Calculated properties

1. PtAl4Ge (P4/mmm), (101) surface, 6.9 Å film: HSE06 computed E_gap 0.00 eV
2. MgScZrIr (F-43m), (110) slab, slab thickness = 14.1 Å: PBEsol (remark: doubtful: the cells may differ in a second way, such as a distortion that only some of them made, so their differences needn't come from the stated change) electron work function 3.13 eV
3. MgYAu2 (P4/mmm), neutral Y vacancy, 32-atom cell, from the pure elements: HSE06 (remark: doubtful: it includes the strain energy of another functional's geometry) formation enthalpy 2.06 eV
4. FeTa2S6 (Cm): PET-OMat-S+D3(BJ) (machine-learned potential) mean atomic volume 17.4 Å^3/atom
5. ordered Ga0.6Al0.4P0.8Sb0.2 (Imm2), (010) slab, slab thickness = 5.9 Å: r²SCAN ⟨dNN⟩ 2.379 Å, film thickness (nucleus to nucleus) 4.897 Å, smallest interatomic separation 2.333 Å
6. Sc2CrSbO8 (Cmmm), neutral antimony on the scandium site, 24-atom supercell: LDA total spin magnetic moment of the cell 4 μB, maximum local spin moment 1.966 μB
7. full-Heusler MnCo2Si, substitutional gold on the silicon site, 1/8 substitution: BEEF-vdW substitution energy E_sub 2.75 eV
8. InAl2NAs2 (Cm), (010) slab, slab thickness = 7.5 Å: MS-PBEl computed E_gap 1.42 eV
9. ordered Sn0.5Si0.125Ge0.375 (P3m1): OFR2 DOS within ~0.4 eV of EF 0.051 states/eV per atom
10. Pt3Ge2Si2 (P-1), substitutional indium on the germanium site, 1/10 substitution: r²SCAN DOS within ~0.4 eV of EF 0.294 states/eV per atom
11. BaSrMgS2Br2 (Cmcm): HSE06 computed E_gap 3.51 eV
12. CsRb2Ag3P2 (R-3m): PBEsol electron effective mass m* 0.31 m_0
13. CaZnSbH (R3m), (11-20) surface, 4.3 Å film: r²SCAN electron affinity 2.68 eV
14. CaNiAgGe (P4/nmm), substitutional silicon on the germanium site, 1/8 substitution: HSE06 substitution energy E_sub -0.18 eV
15. Mg2Ni3B (R-3m), neutral magnesium vacancy, 24-atom supercell: LDA DOS within ~0.4 eV of EF 0.557 states/eV per atom
16. Ti2GaC (R-3m), (11-20) slab, slab thickness = 6.1 Å: LDA (remark: doubtful: it includes the strain energy of another functional's geometry) specific surface energy 2.75 J m⁻²